Simulation summary

transition-state theory on rev-vdW-DF2//r2SCAN+rVV10 predicts that W(CO)6 adsorbed on a full inhibitor layer of aniline (bound by aniline + OH* → C6H6N* + H2O; 4.5 per nm²), less one molecule per cell, on OH-terminated amorphous Al2O3 (7.2 OH nm⁻²) (10 Pa gas pressure, 1.11 nm² cell) (remark: not checked against measurements; one patch of a glass that a learned potential made; the slab has a lower form; with estimated vibrations) has a log10 of the equilibrium fractional coverage by the intact molecule at 250 °C, ignoring reactions of -9.5.

transition-state theory on rev-vdW-DF2//r2SCAN+rVV10 gives HfCl4 adsorbed on a full inhibitor layer of (3-aminopropyl)triethoxysilane (bound by APTES + H* → SiC7H18NO2* + C2H6O; 1.4 per nm²), less one molecule per cell, on OH-terminated amorphous SiO2 (4.1 OH nm⁻²) (10 Pa gas pressure, 1.45 nm² cell) (remark: not checked against measurements; one patch of a glass that a learned potential made; the slab has a lower form; with estimated vibrations) a log10 of the equilibrium fractional coverage by the intact molecule at 250 °C, ignoring reactions of -0.1.